Mn4RuAl5 in P4/m / r2SCAN+DMFT at 600 K with a fixed double counting / relative resistivity variation (assumed scattering rate 1/τ → 0.1/τ) 5 % / DMFT-calculated S²/ρ in the PM phase at 600 K 0.1 μW/(cm K²) / κ_el (DMFT, PM phase, T = 600 K) 10.2 W/(m·K)
GdRhTe in F-43m, no. 216 / r2SCAN, quasi-harmonic to first order / mean linear thermal expansion coefficient at room temperature from r2SCAN 11.6 ppm/K / average linear thermal expansion coefficient from 300 to 1000 K calculated with r2SCAN 11.9 ppm/K / r2SCAN Grüneisen parameter γ at room temperature 2.07 / isochoric temperature derivative of pressure at room temperature from r2SCAN 3.56 MPa/K
K2Ga3 in I4/mmm / r2SCAN+rVV10 / formation enthalpy -0.23 eV atom⁻¹
Ag₂MgGeS₄ in I-4, no. 82 / r2SCAN+rVV10 / magnetic moment 0.00 Bohr magnetons per atom
filled β-Mn-type Mo₃Ni₂N / r2SCAN, for the best-conducting or the mean polarisation (remark: above a zero of ε1 at 0.51 eV that is too damped to count) / lowest plasmon energy (best-conducting or mean polarization) 15.26 eV
CdAsP in I212121 / r2SCAN meta-GGA / lattice contribution to the thermal conductivity along a at room temperature (Boltzmann transport, r2SCAN functional) 5.55 W/(m·K) / component of the lattice thermal conductivity tensor along b at room temperature (DFT-r2SCAN, BTE) 3.31 W/(m·K) / c-axis κ_lat at room temperature from first-principles Boltzmann transport (r²SCAN) 3.85 W/(m·K) / mean free path above which phonons carry half of the heat at room temperature (Boltzmann transport, r²SCAN) 71.6 nm / κ_L (avg., isotopically pure, 300 K, r2SCAN-BTE) 4.28 W/(m·K) / proportion of heat-carrying phonon scattering due to four-phonon interactions in an r2SCAN BTE calculation at room temperature 8.4 %
Sc6Fe2Hg in Immm, (010) surface / r2SCAN meta-GGA / γ_surf 1.45 J m-2
Ho₆WO₁₂ in R-3, no. 148 / r2SCAN, harmonic / upper limit of the r2SCAN phonon spectrum 803 cm⁻¹ / ω_min at cell-doubling q-points (r2SCAN, negative if imaginary) 56 cm⁻¹ / first phonon band gap edge ratio from r2SCAN (upper/lower, 1 when there is no gap) 1.14 / harmonic vibrational heat capacity per unit volume at 298 K calculated with r2SCAN 2.473 MJ/(m³·K)
ScO in Pmmn, no. 59 / r2SCAN meta-GGA / λ⟨ω²⟩ 330 meV² / Allen-Dynes logarithmic average frequency ω_ln (r2SCAN, any SOC correction included) 33.1 meV
NbSe₂I₂ in C2/m, no. 12 / r2SCAN+rVV10 / lattice contribution to the thermal conductivity along a at room temperature (Boltzmann transport, r2SCAN functional) 3.08 W/(m·K) / component of the lattice thermal conductivity tensor along b at room temperature (DFT-r2SCAN, BTE) 4.11 W/(m·K) / c-axis κ_lat at room temperature from first-principles Boltzmann transport (r²SCAN) 0.95 W/(m·K) / mean free path above which phonons carry half of the heat at room temperature (Boltzmann transport, r²SCAN) 44.0 nm / κ_L (avg., isotopically pure, 300 K, r2SCAN-BTE) 2.64 W/(m·K) / proportion of heat-carrying phonon scattering due to four-phonon interactions in an r2SCAN BTE calculation at room temperature 6.5 %
Mg₆Au in Cmcm, no. 63 / Eliashberg theory (on r2SCAN's linear response, with PBEsol's spin-orbit correction) / Sommerfeld coefficient γ (r2SCAN, SOC-corrected where applicable) 5.94 mJ/(mol K²) / anisotropic Eliashberg Tc with the r2SCAN functional (incl. SOC correction, if any) 0.0 K / electron-phonon coupling constant 0.24 / superconducting transition temperature from isotropic Eliashberg theory 0.0 K / λ⟨ω²⟩ (r2SCAN, with any SOC correction) 111 meV² / Allen-Dynes logarithmic average frequency ω_ln (r2SCAN, any SOC correction included) 16.5 meV
SrNi₅As₃ in Cmcm, no. 63 / r2SCAN, with independent particles / imaginary refractive index k of the film at 193 nm 1.57 / index of refraction of the film at 193 nm 1.98
BaHg₂O₃ (101) in Immm, no. 71 / r2SCAN meta-GGA (remark: perhaps lowered by a distortion) / γ_surf 0.12 J m-2
Ta₆RhAu in Pm-3, no. 200 / r2SCAN meta-GGA / formation enthalpy -0.21 eV atom⁻¹
W2Si in I4/mcm / optB86b-vdW / formation enthalpy -0.11 eV atom⁻¹
Ba3Co(CN)3 in P63/m, (10-10) surface, no spin / r2SCAN meta-GGA / γ_surf 0.51 J m-2